Simulation summary

r2SCAN meta-GGA predicts that the 48 Ga atoms in In-Ga-O in the amorphous phase (In:Ga at. ratio 1:2) (pristine, quenched model 2) (remark: not checked against measurements; a learned potential made the glass) has a mean initial-state 1s binding energy of the 29 Ga atoms bound to 4 O minus that of all Ga atoms of 0.04 eV, a mean initial-state 1s binding energy of the 14 Ga atoms bound to 5 O minus that of all Ga atoms of -0.06 eV and a mean initial-state 1s binding energy of the 5 Ga atoms bound to 6 O minus that of all Ga atoms of -0.10 eV.

r2SCAN meta-GGA predicts that the 12 Ga atoms in amorphous Ga-Zn oxide (Ga:Zn = 1:5) (defect-free, quenched sample 1) (remark: not checked against measurements; a learned potential made the glass) has a mean initial-state 1s binding energy of the 11 Ga atoms bound to 4 O minus that of all Ga atoms of 0.01 eV.